BaCeMn2O6 (P4/mmm) / r²SCAN / electronic density of states near the Fermi level (within about 0.2 eV): 0.539 states/eV per atom / spin polarization near E_F: 100 % / maximum local spin moment: 3.099 μ_B
CeIrAl4Ga2 (P4/mmm), at 6 GPa / r2SCAN-L / electronic density of states near the Fermi level (within about 0.2 eV): 0.781 states/eV per atom